DFT results

According to r2SCAN+rVV10 on rev-vdW-DF2 geometries, an ordered monolayer of the carboxylic acid C5H10O2 (R-COOH → RCOO* + ½ H2, R = butyl) on bare θ-TaN(0001), ending in Ta (3.84 molecules per square nanometre, with 2 in the computational cell) (remark: this kind of calculation missed its lab check; such changes were mostly too negative; a carboxylate has bent over, and binds through its carbon too) has a ΔΦ of -2.46 eV.
At the rev-vdW-DF2 level, an ordered monolayer of the amine C8H19N (R-NH2 → RNH2*, R = octyl) on bare wurtzite ZnO(10-10) (2.98 molecules per nm², 1 per cell) (remark: this kind of calculation missed its lab check; such changes were mostly too negative) shows a coating-induced work function change Δφ from the vacuum level shift under flat-band conditions of -2.06 eV.
According to r2SCAN+rVV10 on rev-vdW-DF2 geometries, an ordered monolayer of the carboxylic acid C7H6O2 (R-COOH → RCOO* + H*, R = phenyl, H* on a surface anion) on clean GaN(10-10) surface (4.06 molecules per square nanometre, with 2 in the computational cell) (remark: this kind of calculation missed its lab check; such changes were mostly too negative) has a coating-induced work function change Δφ from the vacuum level shift under flat-band conditions of -1.26 eV.
According to optB88-vdW on rev-vdW-DF2 geometries, an ordered monolayer of the carboxylic acid C12H24O2 (R-COOH → RCOO* + ½ H2, R = undecyl) on clean NiAl(110) surface (4.33 molecules per square nanometre, with 1 in the computational cell) (remark: this kind of calculation missed its lab check; such changes were mostly too negative; noisy by about 0.05 eV) has a ΔΦ of -1.71 eV.
At the rev-vdW-DF2 level, an ordered monolayer of the amine C8H19N (R-NH2 → RNH2*, R = octyl) on clean RuO2(110) surface (3.4 molecules per square nanometre, with 2 in the computational cell) (remark: this kind of calculation missed its lab check; r2SCAN+rVV10's magnetism here may be an artefact; such changes were mostly too negative; without spin, though the layer may be magnetic) shows a ΔΦ of -1.90 eV.
At the optB88-vdW on rev-vdW-DF2 geometries level, an ordered monolayer of the thiol C6H5F9S (R-SH → RS* + ½ H2, R = 1H,1H,2H,2H-perfluorohexyl) on bare Al(111) (2.42 molecules per nm², 1 per cell) (remark: this kind of calculation missed its lab check; such changes were mostly too negative; noisy by about 0.05 eV; a thicker slab binds a little more weakly) shows a ΔΦ of -0.54 eV.
According to optB88-vdW on rev-vdW-DF2 geometries, an ordered monolayer of the amine C6H7N (R-NH2 → RNH2*, R = phenyl) on adsorbate-free Pt(111) surface (3.75 molecules per square nanometre, with 1 in the computational cell) (remark: this kind of calculation missed its lab check; such changes were mostly too negative; noisy by about 0.05 eV) has a ΔΦ of -2.66 eV.
At the BEEF-vdW on rev-vdW-DF2 geometries level, an ordered monolayer of the sulfonic acid C4H10O3S (R-SO3H → RSO3* + H*, R = butyl, H* on a surface anion) on bare tetragonal SrTiO3(001), TiO2-ended (4.95 molecules per square nanometre, with 3 in the computational cell) (remark: this kind of calculation missed its lab check; such changes were mostly too negative) shows a coating-induced work function change Δφ from the vacuum level shift under flat-band conditions of -0.08 eV.